According to DFT (r2SCAN), Ti8Sr7BaO24 (Pm-3m) has an electron effective mass of 0.70 electron masses.